First-principles data

C (Fd-3m), interstitial C, net spin 0 μB at charge 0 and 1 μB at charge -1
functional: HSE06
remark: the spin is unsure; may be a broken-symmetry spin state; such values missed their lab check
luminescence band width at 0 K for capture of an electron by the defect with charge 0: 0.07 eV
emission linewidth at 0 K for hole capture by the -1 charge state: 0.17 eV

reaction Mo(cyclo[C(CH2)CHCHCHCHCH])(PhMe)* → Mo(PhMe)* + cyclo[C(CH2)CHCHCHCHCH]* on Mo(110) precovered with 9.1 O per nm², 1.75 nm² cell
functional: rev-vdW-DF2
remark: the saddle has no imaginary mode on a rigid slab; the saddle is mainly another motion than the bond's breaking
breaking Mo-C bond distance at the TS: 2.70 angstrom
q_ads(TS), net Bader charge: -0.40 e
zero-point energy correction to the forward activation energy: -0.06 eV

monoclinic hafnium oxide, W interstitial, net spin 0 μB at charge +6 and 1 μB at charge +5
functional: HSE06
remark: an unsure charge correction; such values missed their lab check
luminescence band width at 0 K for capture of an electron by the defect with charge +6: 0.51 eV

gaseous Cu(acac)(CNMe), name: (acetylacetonato)(methyl isocyanide)copper
functional: G0W0@ωB97X-D3(BJ)//ωB97X-D3(BJ)
remark: not checked against measurements
ionization energy of occupied level 13, counted from the highest, degenerate levels grouped: 13.8 eV
ionization energy of occupied level 14, counted from the highest, degenerate levels grouped: 14.4 eV
ionization energy of occupied level 15, counted from the highest, degenerate levels grouped: 14.6 eV
ionization energy of occupied level 16, counted from the highest, degenerate levels grouped: 15.4 eV
ionization energy of occupied level 17, counted from the highest, degenerate levels grouped: 15.5 eV
ionization energy of occupied level 18, counted from the highest, degenerate levels grouped: 16.8 eV

amorphous gallium zinc oxide with an atomic Ga:Zn ratio of 1:2, O atom (bonded to 4 Zn; 3.85 Å from the defect) at an O vacancy (charge 0; the missing O was bonded to 2 Ga and 2 Zn; nearest metals Ga at 1.5 Å, Zn at 1.5 Å, Ga at 1.9 Å, Zn at 2.9 Å and Ga at 3.5 Å)
functional: LAK on r2SCAN geometries
remark: such values missed their lab check; a learned potential made the glass; the sign means little, as η is near 1
¹⁷O C_Q: 1.23 MHz

gas-phase reaction of RuF5 with HN(CH3)2 to form Ru(N(CH3)2)F4 by proton transfer and HF elimination
functional: transition-state theory with Eckart tunneling on ωB97M-V//ωB97X-D3(BJ)
remark: this method missed its lab check on rates; in ωB97M-V at 300 °C it's limited by collisions, so only an upper bound; needs a change of spin, so may be far slower; overstated, as the saddle lies below the reactants
lg(k/cm³ molecule⁻¹ s⁻¹) for reaction on the quartet spin surface at 100 °C and p → ∞: -9.4
lg(k/cm³ molecule⁻¹ s⁻¹) for reaction on the quartet spin surface at 200 °C and p → ∞: -9.4
lg(k/cm³ molecule⁻¹ s⁻¹) for reaction on the quartet spin surface at 300 °C and p → ∞: -9.3
lg(k/cm³ molecule⁻¹ s⁻¹) for reaction on the quartet spin surface at 400 °C and p → ∞: -9.3

amorphous mixed oxide of indium, gallium and zinc in the atomic proportions 1:3:2, O atom (bonded to 3 Ga; 3.50 Å from the defect) at an O vacancy (charge +2; the missing O was bonded to 1 In, 2 Ga and 1 Zn; nearest metals In at 2.1 Å, Zn at 2.3 Å, Ga at 2.4 Å, Ga at 2.4 Å and In at 2.8 Å)
functional: r²SCAN
remark: such values missed their lab check; a learned potential made the glass
¹⁷O C_Q: 4.81 MHz
quadrupolar asymmetry: 0.39

Nb_2 on NH-terminated TiN(111), NH filling every site of the next N layer, lowest form found, unreacted with the surface
functional: PBEsol
remark: the same calculation in r2SCAN+rVV10 missed its lab check; rests on an intact structure that is metastable against reacting with the surface; the program warned about an electronic state; an idealized termination
Eb/n relative to isolated gas-phase atoms (positive = bound): 5.90 eV